Simulation summary

PtIn in P6/mmm, no. 191 was studied in r2SCAN, where its volumetric mass density equals 12.54 g/cm3, its E_hull (compound itself excluded from the hull) equals 20 meV atom⁻¹, its cohesive energy equals 4.65 eV atom⁻¹ and its N(EF) equals 0.24 per eV per atom. SrMnSiO5 in C2/c, no. 15 was studied in r2SCAN, where its formation energy per atom equals -2.76 eV atom⁻¹. tetragonal sodium thioantimonate in P-421c, no. 114 was studied in r2SCAN, where its K0 equals 23 GPa. The (100) surface of Ba4Ag3Si20 in P-43n was studied in r2SCAN, where its γ_surf equals 0.89 J m-2. Within r2SCAN, Na4BiNb3O12 in R-3, no. 148 is found to have a net spin moment of 0.00 Bohr magnetons per atom. Within DD-RSH-CAM, LiAlS2 in I-42d is found to have a calculated VBM–CBM gap of 5.58 eV. Within r2SCAN, interstitial N in Sc6Pd7Al16 in R3m is found to have a binding energy of a single interstitial N atom of 4.27 eV, an effective volume of one added nitrogen atom of -4.7 Å^3 and a net spin moment change of the simulation cell after inserting one nitrogen atom of 0.00 μB. CNS2F5 in P-1 was studied in HSE06, where its calculated direct gap Eg^dir equals 4.52 eV. Within r2SCAN, Ba5LaZn2Ta4O18 in P3, no. 143 (remark: the magnetic order is undecided) is found to have a largest local moment of 0.14 μB, a saturation magnetic polarisation Js of 0.02 T and an abs(P(EF)) of 43 %. Fe2Cu(001) surface in Fmmm, no. 69 (slab: large) was studied in RPBE, where its H adsorption energy (RPBE) equals -0.12 eV, its Cl adsorption energy (RPBE) equals -0.96 eV and its DFT-RPBE ΔΔE_ads(H − Cl) equals 0.84 eV. HfNb9C2P7SBr in R3m, no. 160 was studied in r2SCAN+D4, where its exfoliation energy excluding the vdW contribution equals 15.9 meV/Å². Within r2SCAN, MoNiPd(001) surface in Pmmn, no. 59 (NM calculation) is found to have an E_vac − EF of 4.58 eV. Ba6Mg2Bi in P-62m, no. 189 was studied in r2SCAN+rVV10 (remark: the magnetic order is undecided), where its largest local moment equals 0.12 μB, its saturation magnetic polarisation Js equals 0.00 T, its abs(P(EF)) equals 0.00 % and its magnetic energy difference ΔE = E_other − EFM (lowest-energy other order) equals -3 meV per magnetic atom. Y4Te4I in I4/m, no. 87 was studied in r2SCAN, where its K0 equals 44 GPa. Sr2YAlO5 in Imma, no. 74 was studied in HSE06, where its calculated VBM–CBM gap equals 4.39 eV. Within PBEsol, Zr3Mo2Ga3B(21-30) surface in P63/mcm, no. 193 is found to have a γ_surf of 2.18 J m-2.